First-principles data

YTa2Ga2 intermetallic (I4/mmm, No. 139); DFT (r2SCAN); minimum Ga–Ga interatomic distance: 2.44 Å; distance between the nearest tantalum and gallium atoms: 2.71 Å; distance between the nearest yttrium and gallium atoms: 3.09 Å